DFT results

formula, symmetry, method, result
RaAcCuTe3, Cmcm, r2SCAN+rVV10, Ac-site V_zz -5.05 ×10²¹ V/m²; electric field gradient asymmetry η at the actinium nucleus 0.94
Pd4La2Si3P, P4mm, r2SCAN, P-site V_zz 3.97 ×10²¹ V/m²; electric field gradient asymmetry η at the phosphorus nucleus 0.00
Ba2BrCl3, P-4m2, r2SCAN+rVV10, Ba-site V_zz -0.77 ×10²¹ V/m²; electric field gradient asymmetry η at the barium nucleus 0.96; Ba NQCC (absolute value) 4.38 MHz; highest-frequency Ba NQR line 2.50 MHz; Br-site V_zz 0.80 ×10²¹ V/m²; electric field gradient asymmetry η at the bromine nucleus 0.00
C9H7CrO3, P-1, r2SCAN+rVV10, Cr-site V_zz -6.52 ×10²¹ V/m²; electric field gradient asymmetry η at the chromium nucleus 0.73; Cr NQCC (absolute value) 23.6 MHz; highest-frequency Cr NQR line 12.8 MHz